Simulation summary

Compound  System  Theory  Remark  Stable charge q between the valence and conduction band edges of a-InGaZnO4 [e]
interstitial hydrogen near the interface between amorphous SiO2 and amorphous InGaZnO4 in model 2  distance to interface 1 = 5.0 Å, in a-InGaZnO4, CN(O) = 1 at q = +1, CN(In) = 2 at q = -1  HISS  one site in one model; shallow levels aren't counted  1
V_O defect in the interface region of a-Al2O3 on a-InGaZnO4  d_int = 2.0 Å (in a-Al2O3, from interface #2)  TASK  one site in one model; shallow levels aren't counted; a lower structure may be missing  2
oxygen-vacancy–fluorine complex near the interface of an amorphous HfO2 film on amorphous InGaZnO4  d_int = 0.0 Å (in a-HfO2, from interface #1)  HISS  one site in one model; shallow levels aren't counted; includes a wider rearrangement of the stack  1